DFT results

N in place of one Nb atom 3.3 Å below the Si-terminated NbSi2(10-12) surface, N relaxes off the site by BEEF-vdW on rescaled rev-vdW-DF2 geometries (remark: the same calculation in rev-vdW-DF2 missed its lab check on pure metals) → substitution energy (N taken from gaseous NH3 minus 3/2 H2, Nb returned to solid Nb) 4.59 eV, segregation energy (from the like site 4.1 Å deep, negative if this site is favored) -0.69 eV
neutral Ti atom interacting with a neutral Y atom in vacuum, lowest-energy spin-unrestricted solution found by scalar-relativistic r2SCAN → expectation value of S² (1.2 Å apart) 3.76, expectation value of S² (1.3 Å apart) 3.76, expectation value of S² (1.4 Å apart) 3.77, expectation value of S² (1.5 Å apart) 0.76, expectation value of S² (1.6 Å apart) 0.77, expectation value of S² (1.8 Å apart) 0.77